Simulation summary

Within r²SCAN with HSE06 band edges, interstitial ruthenium (Ruᵢ) in Al₃YN₄ [Cm, no. 8] (ordered alloy, under the most favorable growth conditions for the defect, Δμ_Ru = 0 eV relative to the elemental phase) (remark: a lower state may be missing; not checked against measurements) is found to have a formation energy in the +1 charge state with the Fermi level at the valence band maximum of 2.39 eV, a formation energy in the 0 charge state with the Fermi level at the valence band maximum of 4.25 eV, a formation energy in the -1 charge state with the Fermi level at the valence band maximum of 6.83 eV and a formation energy in the -2 charge state with the Fermi level at the valence band maximum of 9.70 eV.
Interstitial sodium (Naᵢ) in cubic boron monophosphide (best-case growth conditions for incorporation, μ_Na = -0.39 eV with the elemental standard state as zero) was studied in r²SCAN with HSE06 band edges (remark: a lower state may be missing; not checked against measurements), where its formation energy in the +1 charge state with the Fermi level at the valence band maximum equals 4.62 eV and its ΔHf (EF = E_VBM + Eg/2) equals 5.61 eV.
Within r²SCAN with HSE06 band edges, interstitial copper (Cuᵢ) in magnesium monoxide (MgO) [Fm-3m, no. 225] (best-case growth conditions for incorporation, μ_Cu = 0 eV with the elemental standard state as zero) (remark: a lower state may be missing; not converged with the cell's size; an unsure finite-size correction; not checked against measurements) is found to have a formation energy in the +3 charge state with the Fermi level at the valence band maximum of 2.70 eV.
Substitutional carbon on the aluminum site (CAl) in zinc-blende aluminium arsenide (under the most favourable growth conditions for the dopant, Δμ_C = 0 eV and Δμ_Al = -1.25 eV relative to the elemental phases) was studied in r²SCAN with HSE06 band edges (remark: not checked against measurements), where its formation energy in the +1 charge state with the Fermi level at the valence band maximum equals 3.20 eV, its formation energy in the 0 charge state with the Fermi level at the valence band maximum equals 4.45 eV, its formation energy in the -1 charge state with the Fermi level at the valence band maximum equals 6.16 eV, its formation energy in the -2 charge state with the Fermi level at the valence band maximum equals 8.76 eV and its ΔHf (EF = E_VBM + Eg/2) equals 4.25 eV.
Interstitial Pt in 4H-SiC [P63mc] (in the growth that favours it most, with chemical potentials relative to the elements of -0.86 eV for Pt) was studied in r²SCAN with HSE06 band edges (remark: a lower state may be missing; an unsure finite-size correction; not checked against measurements), where its formation energy in the +4 charge state with the Fermi level at the valence band maximum equals 8.22 eV and its formation energy in the +3 charge state with the Fermi level at the valence band maximum equals 8.25 eV.
Substitutional yttrium on the tellurium site (YTe) in alpha-tellurium(IV) oxide (under the most favourable growth conditions for the dopant, Δμ_Y = -9 eV and Δμ_Te = -0.97 eV relative to the elemental phases) was studied in r²SCAN with HSE06 band edges (remark: not converged with the cell's size; not checked against measurements), where its formation energy in the +2 charge state with the Fermi level at the valence band maximum equals 0.25 eV, its formation energy in the -1 charge state with the Fermi level at the valence band maximum equals 3.05 eV and its ΔHf (EF = E_VBM + Eg/2) equals 0.96 eV.
Within r²SCAN with HSE06 band edges, substitutional magnesium on the aluminum site (MgAl) in Al₇BN₈ [Cm, no. 8] (ordered alloy, 4-fold N-coordinated 4b site, mean host bond length 1.90 Å, optimal growth conditions for incorporation on this site, μ(Mg) = -0.85 eV and μ(Al) = -2.23 eV with respect to the elements) (remark: a lower state may be missing; the host itself is unstable; the chemical potentials are unsure; not checked against measurements) is found to have a formation energy in the -1 charge state with the Fermi level at the valence band maximum of 2.98 eV and a ΔHf (EF = E_VBM + Eg/2) of 0.44 eV.
Ru on In's site in InAl7N8 [Cm] (an ordered alloy, with chemical potentials relative to the elements of -0.97 eV for Ru and 0 eV for In) was studied in r²SCAN with HSE06 band edges (remark: not checked against measurements), where its formation energy in the +2 charge state with the Fermi level at the valence band maximum equals 0.07 eV, its formation energy in the +1 charge state with the Fermi level at the valence band maximum equals 1.15 eV, its formation energy in the 0 charge state with the Fermi level at the valence band maximum equals 4.13 eV, its formation energy in the -1 charge state with the Fermi level at the valence band maximum equals 7.66 eV, its formation energy in the -2 charge state with the Fermi level at the valence band maximum equals 11.96 eV and its ΔHf (EF = E_VBM + Eg/2) equals 3.41 eV.